Simulation summary

* chalcopyrite CuGaSe2 (space group I-42d), Nb substituting for Ga, 1 in 10: PET-OMat-S (machine-learned potential) energy of substitution 1.23 eV
* CoAl7 (space group P2/m), Cu substituting for Al (site 2 of 5), 1 in 28: PBEsol energy of substitution -0.19 eV
* Mo2CrMn3 (space group R-3m, No. 166), Ni dopant on a Cr site, substitution level 1/4: r2SCAN energy of substitution -0.26 eV
* BaYZn2Ge2 (space group P63/mmc, No. 194), Cu dopant on a Zn site, substitution level 1/12: MACE-MPA-0 (machine-learned potential) energy of substitution -0.04 eV